First-principles data

We ran BLYP on alpha-quartz GeO2 (P3221) (remark: doubtful: it includes the strain energy of another functional's geometry) and found that its formation energy is -1.54 eV per atom. In the lab, GeO2 (P3221) shows a formation enthalpy of -131.7 kcal/mol (quartz type).
We ran PBE on In2NP (P3m1) and found that its formation energy is 0.11 eV per atom.
When InScO₃ (R3c, No. 161) is calculated with PBEsol, the formation energy is -2.62 eV per atom.
We ran MACE-MPA-0 (machine-learned potential) on SnRbCsCl₆ (F4̄3m, No. 216) and found that its formation energy is -1.64 eV per atom.